Calculated properties

a-SiO₂ with a surface OH coverage of 4.1 per nm², pentakis(dimethylamido)tantalum adsorbed on a full inhibitor layer of bis(dimethylamino)dimethylsilane (bound by SiMe2(NMe2)2 + H* → SiC4H12N* + C2H7N; 2.1 per nm²), less one molecule per cell,, lateral cell area: 1.45 nm² / rev-vdW-DF2//r²SCAN+rVV10 (remark: not checked against measurements; one patch of a glass that a learned potential made; the reference layer relaxed to a lower form; the slab has a lower form) / adsorption energy of the intact molecule, negative when bound -0.79 eV
gaseous LaCp3, name: tris(cyclopentadienyl)lanthanum / ωB97M-V//ωB97X-D3(BJ) / C 2p character of the orbital vacated on vertical ionization 97 % / hole-orbital RMS radius (vertical ionisation) 3.0 Å
monoclinic InGaZnO₄ [P2/m, #10], nearest-neighbor N_O–N_O pair, Ga and Zn ordered in rows, charge -1, C1 symmetry, local vibrational mode: the 2nd highest of 2 / r²SCAN (remark: may lie within the host's longitudinal optical band) / fractional contribution to the mode's kinetic energy from the defect nitrogen atom whose nearest gallium neighbour is closer 0.25 / fraction of the mode's kinetic energy on a nearby O atom (larger contribution of 2 such atoms) 0.24 / proportion of the vibrational mode's kinetic energy carried by the defect N with the larger separation from its closest Ga 0.09 / modal KE fraction (nearby O, lower value of 2) 0.07
BH₂* → BH* + H* on Co(0001) / r²SCAN+rVV10//rev-vdW-DF2 (remark: the same calculation in rev-vdW-DF2 missed its lab check) / ETS − EIS, with the adsorbed reactant as initial state 0.21 eV
bare W(110), reaction MoOCl4 → MoOCl3* + Cl* at a full inhibitor layer of trimethoxy(propyl)silane (bound by Si(nPr)(OMe)3 → SiC5H13O2* + CH2O* + ½ H2; 2.0 per nm²), less one molecule per cell,, 1.48 nm² cell / r²SCAN+rVV10 (remark: not checked against measurements; other bonds change too; the reference layer relaxed to a lower form) / reaction energy from the separated reactants to the adsorbed products -7.05 eV
AlCl_ads on ruthenium (0001) / rev-vdW-DF2 (remark: this method missed its lab check) / adsorbate binding energy (negative = attractive) -3.06 eV / formation energy referenced to solid Al and gas-phase HCl and H₂ -2.67 eV
NO_ads on rhodium (111) / r²SCAN+rVV10//rev-vdW-DF2 (remark: the same calculation in rev-vdW-DF2 missed its lab check on binding energies; the slab's lower magnetic state isn't used) / Gibbs adsorption energy within the harmonic approximation at 200 °C and 10 Pa -1.51 eV / Gibbs adsorption energy within the harmonic approximation at 300 °C and 10 Pa -1.26 eV / Gibbs adsorption energy within the harmonic approximation at 400 °C and 10 Pa -1.01 eV
silyl-transfer reaction MoO₂I₂ + SiH₄ → MoO₂(SiH₃)I + HI in the gas phase / PBE0-D3(BJ)//ωB97X-D3(BJ) (remark: not checked against measurements) / enthalpy barrier at 298 K with respect to the free reactants on the singlet potential energy surface 140.5 kJ/mol
reaction CH₃N(CH₂)CH₂C(CH₂)O* + O* → CH₂N(CH₂)CH₂C(CH₂)O* + OH* on the Cu(111) surface / optB88-vdW//rev-vdW-DF2 (remark: the same calculation in rev-vdW-DF2 missed its lab check) / activation barrier with respect to the separately adsorbed reactants 0.63 eV
wurtzite GaN alloyed with Sb at 33.3% of the cation sites, fully relaxed, single Ga₃₂Sb₁₆N₄₈ SQS / r²SCAN+rVV10 / unit-cell volume per cation site 26.22 Å^3 / c/a ratio 1.697 / mean internal coordinate u 0.3690
Si0.5Ge0.5(100)-(2×1), with one H on each dimer atom, band of the Ge-H stretch of GeH bonded to Ge and two Si (one mode per cell) at the reacting site after the step Si-H* + Hf(NMe2)4 → Si-Hf(NMe2)3* + HNMe2, 1.2 nm² cell / rev-vdW-DF2 (remark: not checked against measurements; one random arrangement of the alloy; the product may have lower forms) / surface-normal component of the infrared intensity per cell 19 km/mol
α-Nb₂C [Pnma, #62], r2SCAN-optimized geometry with lattice parameters b < c < a / LAK + Boltzmann transport with a constant relaxation time (remark: the same calculation in r2SCAN missed its lab check on Hall coefficients for a constant mean free path) / ordinary RH at 295 K (H ∥ a, low-field limit, negative if electron-like) -11.0 ×10⁻¹⁰ m³/C / low-field Hall coefficient R0 for H ∥ b at T = 295 K -46.5 ×10⁻¹⁰ m³/C / ordinary Hall resistivity per unit field ρH/B at 295 K for weak B along c (negative for electron-like conduction) -18.5 ×10⁻¹⁰ m³/C / direction-averaged initial slope dρ_H/dB of the ordinary Hall resistivity at 295 K (negative if electron-like) -25.4 ×10⁻¹⁰ m³/C
4H-SiC (P63mc) with B on 6.25% of the Si sites (3.0×10²¹ cm⁻³), periodic array of neutral dopants, site beside 4 C (hexagonal), at the undoped r2SCAN lattice, site symmetry 3m, no spin-orbit coupling / HSE06 on r²SCAN geometries (remark: not checked against measurements) / calculated band gap of the pristine host 3.137 eV
gaseous Nb(SH), name: (sulfanyl)niobium / binary-encounter-Bethe (BEB) theory on Hartree-Fock orbitals with an ωB97M-V threshold (remark: not checked against measurements; Hartree-Fock's electronic state may differ from DFT's) / maximum of the total ionization cross section σ_ion(E) for electron collisions 10.6 Å² / electron impact energy at maximum σ_ion 56 eV
fluorine adatom on the aluminum-terminated RuAl(100) surface / rev-vdW-DF2 / shortest F-Al distance (adsorbate F, surface Al) 1.71 Å
a free-standing (001) film of 5 cation layers cut from monoclinic (P21/c) Hf0.5Zr0.5O2, Hf and Zr in alternate planes, bare / PBEsol on r²SCAN+rVV10 geometries (remark: not checked against measurements) / surface formation energy (mean of both faces) 1.61 J m⁻² / energy measured from that of the bulk P21/c monoclinic structure 536.2 meV per cation / parent bulk phase energy with the monoclinic (P21/c) bulk set to zero 0.1 meV per cation / magnitude of the vacuum potential step across the slab 0.05 eV
m-HfO₂, C_O defect, charge -1, spin 1/2, on the O site with 4 Hf at a mean 2.20 Å, about C1 symmetry, nucleus: O with 4 Hf at 2.13 to 2.27 Å, 2.66 Å from the atom with the most spin / DD-PBE0 on HSE06 geometries (remark: this charge is never the stable one) / isotropic ¹⁷O HFCC -7.84 MHz / A_dip(¹⁷O) (A∥ = A_iso + 2A_dip) -4.36 MHz / electric quadrupole interaction constant eQV_zz/h of O-17 -0.72 MHz / spin-up minus spin-down electron count in the atom's Voronoi cell 0.025 electrons
chlorine substituting for oxygen in amorphous indium zinc oxide with In:Zn = 1:5, O site originally coordinated by three Zn at 1.96, 1.98 and 2.00 Å and one In at 2.23 Å / HSE06 (remark: a learned potential made the glass; not checked against measurements; one site in one model) / reaction energy for filling the oxygen vacancy with ½Cl₂ (charge state 0 → +1, Fermi level at the CBM, negative if favorable) -2.09 eV / reaction energy for filling the oxygen vacancy with ½Cl₂ (charge state +2 → +1, Fermi level at the CBM, negative if favorable) -2.28 eV
pair of neutral He and Li atoms in vacuum, b = 0 trajectory on the lowest electronic state found, as a function of relative translational energy / scalar-relativistic LDA (remark: not checked against measurements) / minimum approach distance at an energy of 1000 eV 0.0642 Å
CH3CHC adsorbed on Mo/Si-terminated tetragonal MoSi2(110) / rev-vdW-DF2 / shortest C-Si distance (adsorbate C, surface Si) 1.88 Å / shortest C-Mo distance (adsorbate C, surface Mo) 2.29 Å / maximum C-C bond length within the adsorbate 1.51 Å / longest carbon-hydrogen bond length in the adsorbate 1.11 Å
Ge migration along the Σ9 (221)[1-10] symmetrical tilt grain boundary in fcc Au / r²SCAN (remark: this method missed its lab check; may depend on the cell's width) / activation energy in the easiest direction minus the bulk value -0.17 eV / ΔQ + E_seg for the direction of lowest activation energy, with ΔQ = Qgb − Q_bulk -0.51 eV
Mo(CH3)Br3 adsorbed on Mo(110) / rev-vdW-DF2 (remark: some starts fell apart, so it may be short-lived) / longest carbon-hydrogen bond length in the adsorbate 1.15 Å
the aqueous equilibrium [MoO2(C2O4)(H2O)2] + C2H2O4 ⇌ [MoO2(C2HO4)2(H2O)2], ligand, in any protonation state: oxalate / r²SCAN-D4/SMD//B3LYP-D4 with no outer waters (remark: not checked against measurements, and ωB97M-V/SMD's mean absolute error on binding constants is 8.1 log units) / logarithm of the equilibrium constant (log_10 K) at 25 °C -4.5
formation of the YCl₂⁺/SiH₃⁻ ion pair in electron collisions with free Y(SiH₃)Cl₂ molecules / ωB97M-V//ωB97X-D3(BJ) (remark: not checked against measurements) / thermochemical onset at 0 K 7.63 eV
SiMe3(NHSiMe3) adsorbed on β-Si3N4(0001) with 6.0 OH and 6.0 NH per nm², coverage 0.67 per nm², intact / ωB97M-V//r²SCAN+rVV10 (remark: not checked against measurements; the surface is metastable, as it has a lower form) / electronic adsorption energy ΔE_ads, exothermic negative -0.89 eV
amorphous In-Ga oxide (In:Ga = 1:1), O atom (bonded to 3 In and 1 Ga; 3.23 Å from the defect) at an O vacancy (charge +2; the missing O was bonded to 1 In and 2 Ga; nearest metals In at 2.1 Å, Ga at 2.2 Å, Ga at 2.3 Å, Ga at 2.7 Å and Ga at 3.2 Å) / LAK on r²SCAN geometries (remark: such values missed their lab check; a learned potential made the glass; includes a lasting rearrangement of the glass; the sign means little, as η is near 1) / ¹⁷O QCC (C_Q) 1.98 MHz
rhombohedral YOF [R-3m], B on F's site / r²SCAN with HSE06 band edges (remark: such peaks were too low in GaN) / luminescence band maximum for radiative capture of a hole by the defect with charge +2 1.62 eV
gas-phase reaction HF + Si(OCH3)(OSiH3)3 → Si(OH)(OSiH3)3 + CH3F, second reactant: a molecular model of a methoxy group; surface modeled: silica / ωB97X-D3(BJ) / r_H–O (new bond in product 1) 0.96 Å / MBO of the newly formed H–O bond in product 1 0.93 / r_C–F (new bond in product 2) 1.39 Å / Mayer bond order between the newly bonded C and F atoms in the second product 0.86 / charge on the carbon centre in the second product by Hirshfeld partitioning -0.01 e
formation of the Br⁺ fragment ion from gaseous GeHBr⁺ by neutral loss of GeH / ωB97M-V//ωB97X-D3(BJ) (remark: not checked against measurements) / energy change on dissociation at 0 K 5.89 eV
Mo(CO)6 adsorbed on a free monolayer of MoS2, coverage 0.72 per nm², intact / ωB97M-V//r²SCAN+rVV10 (remark: not checked against measurements) / electronic adsorption energy ΔE_ads, exothermic negative -0.44 eV
IrF₆ adsorbed on the Ir(111) surface precovered with 15.5 × 10^14 Zn atoms/cm², simulation cell of 1.03 nm² in the surface plane / rev-vdW-DF2 / total net Bader charge summed over the adsorbate atoms -2.07 e / adsorption-induced work function shift Δφ 1.72 eV / highest harmonic vibrational frequency of the adsorbate 611 cm-1
amorphous indium gallium zinc oxide with an atomic ratio of In:Ga:Zn = 1:1:4, Zn atom (neighbours O at 1.93, 1.93 and 2.03 Å; H at 1.66 Å; nearest metal Zn at 2.92 Å; 1.66 Å from the defect) at an O vacancy holding two H (charge 0; as two H on metals; the missing O was bonded to 4 Zn; nearest metals Zn at 1.9 Å, Zn at 2.0 Å, Zn at 2.1 Å, Zn at 2.1 Å and Zn at 3.7 Å) / HSE06 on r²SCAN geometries (remark: such values missed their lab check; a learned potential made the glass; includes a lasting rearrangement of the glass; the sign means little, as η is near 1) / ⁶⁷Zn quadrupolar coupling constant C_Q -9.9 MHz / EFG asymmetry parameter η 0.98